{"formula": "(101) surface of α-cristobalite SiO2 with a single-silanol density of 4.9 nm⁻²", "case": "C atom (in a molecule with no bond to the surface; bonded to H, 2 C and Ir; C-C 1.43 Å, C-Ir 2.27 Å; one of 4 alike) of intact adsorbed (1,5-cyclooctadiene)(ethylcyclopentadienyl)iridium, adsorption density 0.61 nm⁻²", "xc": "r2SCAN ΔSCF on r2SCAN+rVV10 geometries", "remark": "its lab check passed, but had no case like this", "BE(C 1s) relative to E_vac of the surface prior to adsorption (single-line experimental calibration) [eV]": 290.11}
{"formula": "hydroxylated (0001) surface of α-Al2O3 with a bridging OH density of 15.3 nm⁻²", "case": "C atom (in a molecule with no bond to the surface; bonded to 3 H and C; one of 12 alike) of intact adsorbed Hf(OtBu)4, adsorption density 0.73 nm⁻²", "xc": "r2SCAN ΔSCF on r2SCAN+rVV10 geometries", "remark": "its lab check passed, but had no case like this", "BE(C 1s) relative to E_vac of the surface prior to adsorption (single-line experimental calibration) [eV]": 289.22}
{"formula": "ruthenium (0001) bearing a complete H adlayer in the fcc positions", "case": "C atom (in a molecule with no bond to the surface; bonded to H, 2 C and Hf; one of 5 alike) of intact adsorbed HfCp(NMe2)3, adsorption density 0.99 nm⁻²", "xc": "r2SCAN ΔSCF on r2SCAN+rVV10 geometries", "remark": "its lab check passed, but had no case like this; at best metastable, as a reacted form is lower; the hole is probably overscreened in this small cell; a charge-transfer final state, so the main line may lie higher", "C 1s binding energy (referenced to the Fermi level, calibrated to one measured line) [eV]": 284.61}
{"formula": "hydroxylated (001) face of monoclinic-phase HfO2 bearing 7.6 bridging OH groups per square nanometer", "case": "C atom (in C9H17N2Zr; bonded to 3 H, N and Zr) of the adsorbed product of the step O-H* + ZrCp(NMe2)3 → O-Zr(C5H5)(NMe2)2* + HNMe2, adsorption density 0.95 nm⁻²", "xc": "PBEsol ΔSCF on r2SCAN+rVV10 geometries", "remark": "its lab check passed, but had no case like this; the product may have lower forms", "BE(C 1s) relative to E_vac of the surface prior to adsorption (single-line experimental calibration) [eV]": 290.93}
{"formula": "hydroxylated monoclinic ZrO2(-111), with 4.5 bridging OH per nm²", "case": "C atom (bonded to 2 H, C and Zn) of intact adsorbed ZnEt2, coverage 0.75 per nm²", "xc": "PBEsol ΔSCF on r2SCAN+rVV10 geometries", "remark": "its lab check passed, but had no case like this; a bond of the surface opens", "BE(C 1s) relative to E_vac of the surface prior to adsorption (single-line experimental calibration) [eV]": 288.11}